Relaxed structures from a DFT study of CoFe (Pm-3m); in tension along [110]

They can include metastable forms, forms that only their symmetry keeps from distorting, and reference structures, such as a clean host or a free molecule. Many lattices were held, and may come from another functional.

The crystal (CoFe, net moment 4.5 μB), relaxed in PBEsol with its tensile strain held at 1% and its other strains free:
{"group": "Cmmm", "cell": {"a": 3.965, "b": 4.002, "c": 2.784}, "sites": [["Co", "2a", 0, 0, 0], ["Fe", "2c", 0, 0.5, 0.5]]}

The crystal (CoFe, net moment 4.5 μB), relaxed in PBEsol with its tensile strain held at 2.5% and its other strains free:
{"group": "Cmmm", "cell": {"a": 3.968, "b": 4.061, "c": 2.76}, "sites": [["Co", "2a", 0, 0, 0], ["Fe", "2c", 0, 0.5, 0.5]]}

The crystal (CoFe, net moment 4.5 μB), relaxed in PBEsol with its tensile strain held at 5% and its other strains free:
{"group": "Cmmm", "cell": {"a": 3.973, "b": 4.16, "c": 2.723}, "sites": [["Co", "2a", 0, 0, 0], ["Fe", "2c", 0, 0.5, 0.5]]}

The crystal (CoFe, net moment 4.5 μB), relaxed in PBEsol with its tensile strain held at 7.5% and its other strains free:
{"group": "Cmmm", "cell": {"a": 3.974, "b": 4.26, "c": 2.694}, "sites": [["Co", "2a", 0, 0, 0], ["Fe", "2c", 0, 0.5, 0.5]]}

The crystal (CoFe, net moment 4.5 μB), relaxed in PBEsol with its tensile strain held at 10% and its other strains free:
{"group": "Cmmm", "cell": {"a": 3.974, "b": 4.359, "c": 2.668}, "sites": [["Co", "2a", 0, 0, 0], ["Fe", "2c", 0, 0.5, 0.5]]}

The crystal (CoFe, net moment 4.5 μB), relaxed in PBEsol with its tensile strain held at 12.5% and its other strains free:
{"group": "Cmmm", "cell": {"a": 3.976, "b": 4.458, "c": 2.649}, "sites": [["Co", "2a", 0, 0, 0], ["Fe", "2c", 0, 0.5, 0.5]]}

The crystal (CoFe, net moment 4.5 μB), relaxed in PBEsol with its tensile strain held at 15% and its other strains free:
{"group": "Cmmm", "cell": {"a": 3.979, "b": 4.557, "c": 2.628}, "sites": [["Co", "2a", 0, 0, 0], ["Fe", "2c", 0, 0.5, 0.5]]}

The crystal (CoFe, net moment 4.5 μB), relaxed in PBEsol with its tensile strain held at 17.5% and its other strains free:
{"group": "Cmmm", "cell": {"a": 3.99, "b": 4.656, "c": 2.602}, "sites": [["Co", "2a", 0, 0, 0], ["Fe", "2c", 0, 0.5, 0.5]]}

The crystal (CoFe, net moment 4.5 μB), relaxed in PBEsol with its tensile strain held at 20% and its other strains free:
{"group": "Cmmm", "cell": {"a": 4.006, "b": 4.755, "c": 2.572}, "sites": [["Co", "2a", 0, 0, 0], ["Fe", "2c", 0, 0.5, 0.5]]}

The crystal (CoFe, net moment 4.5 μB), relaxed in PBEsol with its tensile strain held at 22.5% and its other strains free:
{"group": "Cmmm", "cell": {"a": 4.011, "b": 4.854, "c": 2.556}, "sites": [["Co", "2a", 0, 0, 0], ["Fe", "2c", 0, 0.5, 0.5]]}

The crystal (CoFe, net moment 4.5 μB), relaxed in PBEsol with its tensile strain held at 27.5% and its other strains free:
{"group": "Cmmm", "cell": {"a": 4.037, "b": 5.052, "c": 2.515}, "sites": [["Co", "2a", 0, 0, 0], ["Fe", "2c", 0, 0.5, 0.5]]}

The crystal (CoFe, net moment 4.5 μB), relaxed in PBEsol with its tensile strain held at 30% and its other strains free:
{"group": "Cmmm", "cell": {"a": 4.081, "b": 5.151, "c": 2.469}, "sites": [["Co", "2a", 0, 0, 0], ["Fe", "2c", 0, 0.5, 0.5]]}

The crystal (CoFe, net moment 4.5 μB), relaxed in PBEsol with its tensile strain held at 32.5% and its other strains free:
{"group": "Cmmm", "cell": {"a": 4.092, "b": 5.25, "c": 2.454}, "sites": [["Co", "2a", 0, 0, 0], ["Fe", "2c", 0, 0.5, 0.5]]}

The crystal (CoFe, net moment 4.5 μB), relaxed in PBEsol with its tensile strain held at 35% and its other strains free:
{"group": "Cmmm", "cell": {"a": 4.094, "b": 5.349, "c": 2.442}, "sites": [["Co", "2a", 0, 0, 0], ["Fe", "2c", 0, 0.5, 0.5]]}

The crystal (CoFe, net moment 4.5 μB), relaxed in PBEsol with its tensile strain held at 37.5% and its other strains free:
{"group": "Cmmm", "cell": {"a": 4.098, "b": 5.448, "c": 2.435}, "sites": [["Co", "2a", 0, 0, 0], ["Fe", "2c", 0, 0.5, 0.5]]}

The crystal (CoFe, net moment 4.5 μB), relaxed in PBEsol with its tensile strain held at 25% and its other strains free:
{"group": "Cmmm", "cell": {"a": 4.024, "b": 4.953, "c": 2.536}, "sites": [["Co", "2a", 0, 0, 0], ["Fe", "2c", 0, 0.5, 0.5]]}

The crystal (CoFe, net moment 4.8 μB), relaxed in r2SCAN with its tensile strain held at 1% and its other strains free:
{"group": "Cmmm", "cell": {"a": 4.008, "b": 4.05, "c": 2.824}, "sites": [["Co", "2a", 0, 0, 0], ["Fe", "2c", 0, 0.5, 0.5]]}

The crystal (CoFe, net moment 4.8 μB), relaxed in r2SCAN with its tensile strain held at 2.5% and its other strains free:
{"group": "Cmmm", "cell": {"a": 4.006, "b": 4.11, "c": 2.808}, "sites": [["Co", "2a", 0, 0, 0], ["Fe", "2c", 0, 0.5, 0.5]]}

The crystal (CoFe, net moment 4.8 μB), relaxed in r2SCAN with its tensile strain held at 5% and its other strains free:
{"group": "Cmmm", "cell": {"a": 4.005, "b": 4.211, "c": 2.785}, "sites": [["Co", "2a", 0, 0, 0], ["Fe", "2c", 0, 0.5, 0.5]]}

The crystal (CoFe, net moment 4.8 μB), relaxed in r2SCAN with its tensile strain held at 7.5% and its other strains free:
{"group": "Cmmm", "cell": {"a": 4.005, "b": 4.311, "c": 2.765}, "sites": [["Co", "2a", 0, 0, 0], ["Fe", "2c", 0, 0.5, 0.5]]}

The crystal (CoFe, net moment 4.9 μB), relaxed in r2SCAN with its tensile strain held at 10% and its other strains free:
{"group": "Cmmm", "cell": {"a": 4.001, "b": 4.411, "c": 2.75}, "sites": [["Co", "2a", 0, 0, 0], ["Fe", "2c", 0, 0.5, 0.5]]}

The crystal (CoFe, net moment 4.9 μB), relaxed in r2SCAN with its tensile strain held at 12.5% and its other strains free:
{"group": "Cmmm", "cell": {"a": 3.993, "b": 4.511, "c": 2.74}, "sites": [["Co", "2a", 0, 0, 0], ["Fe", "2c", 0, 0.5, 0.5]]}

The crystal (CoFe, net moment 4.8 μB), relaxed in r2SCAN with its tensile strain held at 15% and its other strains free:
{"group": "Cmmm", "cell": {"a": 3.988, "b": 4.612, "c": 2.727}, "sites": [["Co", "2a", 0, 0, 0], ["Fe", "2c", 0, 0.5, 0.5]]}

The crystal (CoFe, net moment 4.8 μB), relaxed in r2SCAN with its tensile strain held at 17.5% and its other strains free:
{"group": "Cmmm", "cell": {"a": 3.987, "b": 4.712, "c": 2.714}, "sites": [["Co", "2a", 0, 0, 0], ["Fe", "2c", 0, 0.5, 0.5]]}

The crystal (CoFe, net moment 4.8 μB), relaxed in r2SCAN with its tensile strain held at 20% and its other strains free:
{"group": "Cmmm", "cell": {"a": 3.985, "b": 4.812, "c": 2.701}, "sites": [["Co", "2a", 0, 0, 0], ["Fe", "2c", 0, 0.5, 0.5]]}

The crystal (CoFe, net moment 4.9 μB), relaxed in r2SCAN with its tensile strain held at 25% and its other strains free:
{"group": "Cmmm", "cell": {"a": 4.042, "b": 5.013, "c": 2.62}, "sites": [["Co", "2a", 0, 0, 0], ["Fe", "2c", 0, 0.5, 0.5]]}

The crystal (CoFe, net moment 4.8 μB), relaxed in r2SCAN with its tensile strain held at 22.5% and its other strains free:
{"group": "Cmmm", "cell": {"a": 3.983, "b": 4.912, "c": 2.691}, "sites": [["Co", "2a", 0, 0, 0], ["Fe", "2c", 0, 0.5, 0.5]]}

The crystal (CoFe, net moment 4.6 μB), relaxed in RPBE with its tensile strain held at 1% and its other strains free:
{"group": "Cmmm", "cell": {"a": 4.066, "b": 4.105, "c": 2.858}, "sites": [["Co", "2a", 0, 0, 0], ["Fe", "2c", 0, 0.5, 0.5]]}

The crystal (CoFe, net moment 4.6 μB), relaxed in RPBE with its tensile strain held at 2.5% and its other strains free:
{"group": "Cmmm", "cell": {"a": 4.067, "b": 4.166, "c": 2.837}, "sites": [["Co", "2a", 0, 0, 0], ["Fe", "2c", 0, 0.5, 0.5]]}

The crystal (CoFe, net moment 4.6 μB), relaxed in RPBE with its tensile strain held at 5% and its other strains free:
{"group": "Cmmm", "cell": {"a": 4.067, "b": 4.268, "c": 2.808}, "sites": [["Co", "2a", 0, 0, 0], ["Fe", "2c", 0, 0.5, 0.5]]}

The crystal (CoFe, net moment 4.6 μB), relaxed in RPBE with its tensile strain held at 7.5% and its other strains free:
{"group": "Cmmm", "cell": {"a": 4.067, "b": 4.37, "c": 2.781}, "sites": [["Co", "2a", 0, 0, 0], ["Fe", "2c", 0, 0.5, 0.5]]}

The crystal (CoFe, net moment 4.6 μB), relaxed in RPBE with its tensile strain held at 10% and its other strains free:
{"group": "Cmmm", "cell": {"a": 4.065, "b": 4.471, "c": 2.758}, "sites": [["Co", "2a", 0, 0, 0], ["Fe", "2c", 0, 0.5, 0.5]]}

The crystal (CoFe, net moment 4.6 μB), relaxed in RPBE with its tensile strain held at 12.5% and its other strains free:
{"group": "Cmmm", "cell": {"a": 4.065, "b": 4.573, "c": 2.74}, "sites": [["Co", "2a", 0, 0, 0], ["Fe", "2c", 0, 0.5, 0.5]]}

The crystal (CoFe, net moment 4.6 μB), relaxed in RPBE with its tensile strain held at 15% and its other strains free:
{"group": "Cmmm", "cell": {"a": 4.067, "b": 4.674, "c": 2.719}, "sites": [["Co", "2a", 0, 0, 0], ["Fe", "2c", 0, 0.5, 0.5]]}

The crystal (CoFe, net moment 4.6 μB), relaxed in RPBE with its tensile strain held at 17.5% and its other strains free:
{"group": "Cmmm", "cell": {"a": 4.077, "b": 4.776, "c": 2.695}, "sites": [["Co", "2a", 0, 0, 0], ["Fe", "2c", 0, 0.5, 0.5]]}

The crystal (CoFe, net moment 4.6 μB), relaxed in RPBE with its tensile strain held at 20% and its other strains free:
{"group": "Cmmm", "cell": {"a": 4.091, "b": 4.878, "c": 2.669}, "sites": [["Co", "2a", 0, 0, 0], ["Fe", "2c", 0, 0.5, 0.5]]}

The crystal (CoFe, net moment 4.6 μB), relaxed in RPBE with its tensile strain held at 22.5% and its other strains free:
{"group": "Cmmm", "cell": {"a": 4.103, "b": 4.979, "c": 2.651}, "sites": [["Co", "2a", 0, 0, 0], ["Fe", "2c", 0, 0.5, 0.5]]}

The crystal (CoFe, net moment 4.6 μB), relaxed in RPBE with its tensile strain held at 25% and its other strains free:
{"group": "Cmmm", "cell": {"a": 4.111, "b": 5.081, "c": 2.629}, "sites": [["Co", "2a", 0, 0, 0], ["Fe", "2c", 0, 0.5, 0.5]]}

The crystal (CoFe, net moment 4.7 μB), relaxed in RPBE with its tensile strain held at 30% and its other strains free:
{"group": "Cmmm", "cell": {"a": 4.144, "b": 5.284, "c": 2.586}, "sites": [["Co", "2a", 0, 0, 0], ["Fe", "2c", 0, 0.5, 0.5]]}

The crystal (CoFe, net moment 4.7 μB), relaxed in RPBE with its tensile strain held at 32.5% and its other strains free:
{"group": "Cmmm", "cell": {"a": 4.16, "b": 5.386, "c": 2.566}, "sites": [["Co", "2a", 0, 0, 0], ["Fe", "2c", 0, 0.5, 0.5]]}

The crystal (CoFe, net moment 4.7 μB), relaxed in RPBE with its tensile strain held at 35% and its other strains free:
{"group": "Cmmm", "cell": {"a": 4.156, "b": 5.487, "c": 2.56}, "sites": [["Co", "2a", 0, 0, 0], ["Fe", "2c", 0, 0.5, 0.5]]}

The crystal (CoFe, net moment 4.6 μB), relaxed in RPBE with its tensile strain held at 27.5% and its other strains free:
{"group": "Cmmm", "cell": {"a": 4.127, "b": 5.183, "c": 2.607}, "sites": [["Co", "2a", 0, 0, 0], ["Fe", "2c", 0, 0.5, 0.5]]}
